Compound & Symmetry & Theory & Cell volume per atom [Å3/atom] \\
\hline
ordered ScTe$_{0.5}$S$_{0.5}$ & No. 194 & DFT (r2SCAN) & 21 \\
K$_{2}$ThGeSeS$_{3}$ & No. 6 & PET-OMat-S (machine-learned potential) & 28 \\